Calculated properties

Al<sub>2</sub>Ge<sub>2</sub>Sc in P-3m1 by G0W0@r²SCAN => G0W0 electron lifetime at 2 eV 3.12 fs, G₀W₀ IMFP for 2 eV electrons 1.4 nm, G₀W₀ IMFP for 5 eV electrons 0.8 nm, τ<sub>h</sub> at 2 eV (G₀W₀) 15.8 fs, G0W0 hole inelastic mean free path at 2 eV 9.4 nm
AgMg<sub>4</sub>Pt<sub>2</sub> in R-3m by G0W0@r²SCAN => G0W0 electron lifetime at 2 eV 6.7 fs, G₀W₀ IMFP for 2 eV electrons 6.7 nm, G₀W₀ IMFP for 5 eV electrons 1.84 nm, τ<sub>h</sub> at 2 eV (G₀W₀) 9.2 fs, G0W0 hole inelastic mean free path at 2 eV 4.3 nm
MgN<sub>5</sub>Ti<sub>4</sub> in I4/m, start: r²SCAN by G0W0@r²SCAN => G0W0 electron lifetime at 2 eV 2.94 fs, G₀W₀ IMFP for 2 eV electrons 0.5 nm, τ<sub>h</sub> at 2 eV (G₀W₀) 6.9 fs, G0W0 hole inelastic mean free path at 2 eV 3.3 nm, G₀W₀ IMFP for 5 eV electrons 0.3 nm
Ag<sub>2</sub>AlLi in Fm-3m by G0W0@r²SCAN => G0W0 electron lifetime at 2 eV 11.0 fs, G₀W₀ IMFP for 2 eV electrons 12.5 nm, G₀W₀ IMFP for 5 eV electrons 3.23 nm, τ<sub>h</sub> at 2 eV (G₀W₀) 8.5 fs, G0W0 hole inelastic mean free path at 2 eV 9.0 nm